Simulation summary

With r2SCAN and r2SCAN+rVV10, we obtain for Be2 Mg1 Te3 (#9) an ε_inf of 6.28, an ionic contribution to the dielectric constant of 1.95, a refractive index of 2.51, a birefringence of 0.009, a below-gap reflectance of 0.184 and an electronic polarizability volume of 23.5 Å³ per formula unit.

Calculations on scheelite gadolinium orthotantalate with DFT-HSE06 yield an ε_inf of 4.04, a refractive index of 2.01, a birefringence of 0.042, a below-gap reflectance of 0.113 and an electronic polarizability volume of 9.21 Å³ per formula unit.

Calculations on Se4 Si1 Sn1 (#112) with DFT-HSE06 yield an ε_inf of 6.55, a refractive index of 2.56, a birefringence of 0.029, a below-gap reflectance of 0.192 and an electronic polarizability volume of 25.8 Å³ per formula unit.

With DFT-r2SCAN, we obtain for Ge1 O6 Se2 (#14) an ε_inf of 3.33, an ionic contribution to the dielectric constant of 4.07, a refractive index of 1.82, a birefringence of 0.124, a below-gap reflectance of 0.085 and an electronic polarizability volume of 13.3 Å³ per formula unit.

With r2SCAN+U and HSE06, we obtain for vanadium(IV) oxide (#2) an ε_inf of 5.68, an ionic contribution to the dielectric constant of 24.9, a refractive index of 2.38, a birefringence of 0.335, a below-gap reflectance of 0.167 and an electronic polarizability volume of 4.87 Å³ per formula unit. Measurements on VO2 (P21/c) find an electronic permittivity of 9.7 and a refractive index of 2.51 (at 630 nm).

With DFT-HSE06, we obtain for Ba3 O9 Ti2 Zr1 (#164) an ε_inf of 4.96, a refractive index of 2.23, a birefringence of 0.003, a below-gap reflectance of 0.145 and an electronic polarizability volume of 27.3 Å³ per formula unit.

Calculations on O8 Sr6 Zr1 (#225) with DFT-HSE06 yield an ε_inf of 3.23, a refractive index of 1.80, a birefringence of 0.000, a below-gap reflectance of 0.081 and an electronic polarizability volume of 26.5 Å³ per formula unit.

Calculations on cubic spinel cadmium indium oxide with DFT-HSE06 yield an ε_inf of 4.01, a refractive index of 2.00, a birefringence of 0.000, a below-gap reflectance of 0.111 and an electronic polarizability volume of 11.6 Å³ per formula unit.

With DFT-r2SCAN, we obtain for sodium iodate (#62) an ε_inf of 3.21, an ionic contribution to the dielectric constant of 8.38, a refractive index of 1.79, a birefringence of 0.169, a below-gap reflectance of 0.080 and an electronic polarizability volume of 7.48 Å³ per formula unit. In experiments on NaIO3 (Pnma), the refractive index is 1.74 (orthorhombic, at 589 nm, greatest principal value).

Calculations on yttrium fluoride carbonate (#189) with DFT-r2SCAN (remark: has imaginary modes) yield an ε_inf of 3.07, a refractive index of 1.75, a birefringence of 0.111, a below-gap reflectance of 0.075, an electronic polarizability volume of 6.32 Å³ per formula unit and a highest infrared-active longitudinal optical mode frequency of 1631 cm^-1.

Calculations on F1 Mn1 Nb1 O3 (#11) with r2SCAN+U and HSE06 yield an ε_inf of 3.76, an ionic contribution to the dielectric constant of 13.7, a refractive index of 1.94, a birefringence of 0.138, a below-gap reflectance of 0.102 and an electronic polarizability volume of 8.85 Å³ per formula unit.

Calculations on F6 Pd1 Pt1 (#148) with DFT-HSE06 yield an ε_inf of 3.28, a refractive index of 1.81, a birefringence of 0.069, a below-gap reflectance of 0.083 and an electronic polarizability volume of 10.8 Å³ per formula unit.

Calculations on As1 Cd1 Ge1 P1 (#24) with DFT-r2SCAN yield an ε_inf of 12.4, an ionic contribution to the dielectric constant of 2.43, a refractive index of 3.52, a birefringence of 0.071, a below-gap reflectance of 0.311 and an electronic polarizability volume of 18.0 Å³ per formula unit.

With r2SCAN and r2SCAN+rVV10, we obtain for Sr3AlP3 (Cmce) an ε_inf of 7.11, an ionic contribution to the dielectric constant of 8.32, a refractive index of 2.67, a birefringence of 0.103, a below-gap reflectance of 0.207 and an electronic polarizability volume of 29.7 Å³ per formula unit.

Calculations on Ba3 F12 Y2 (#127) with DFT-r2SCAN yield an ε_inf of 2.40, an ionic contribution to the dielectric constant of 10.9, a refractive index of 1.55, a birefringence of 0.002, a below-gap reflectance of 0.047 and an electronic polarizability volume of 20.3 Å³ per formula unit.

Calculations on Ag2 Ge1 S2 Se2 Sr1 (#5) with DFT-r2SCAN yield an ε_inf of 6.59, an ionic contribution to the dielectric constant of 7.59, a refractive index of 2.57, a birefringence of 0.286, a below-gap reflectance of 0.193 and an electronic polarizability volume of 30.1 Å³ per formula unit.